DFT results

the orthorhombic Sb2S3 (100)/orthorhombic Sb2Se3 (100) interface was studied in r²SCAN+rVV10 with HSE06 band edges, where its valence offset (film less substrate) equals -0.270 eV and its conduction offset (film less substrate) equals 0.174 eV.

F-43m SiC(110) on F-43m InAs(110) was studied in r²SCAN+rVV10 with HSE06 band edges, where its valence offset (film less substrate) equals -1.01 eV and its conduction offset (film less substrate) equals 0.925 eV.